Simulation summary

Crystal & Symmetry & Case & Theory & Remark & Result \\
\hline
Ir-Ni-Pd compound IrNi2Pd3 & Amm2, orthorhombic & - & optB88-vdW & doubtful: it includes the strain energy of another functional's geometry & formation energy referenced to the Amm2 phases of IrNi5 and IrPd5 31.61 meV/atom \\
Ca2NbN3 & Cmc21 & C substituting for N (5-fold site), 16.7% C & r²SCANh & - & calculated largest energy gap near the Fermi level 1.470 eV; calculated ε(lowest unoccupied) − ε(highest occupied) 1.293 eV; total spin moment m_s of the cell 1 Bohr magnetons; highest spin magnetic moment among all atomic sites 0.487 Bohr magnetons \\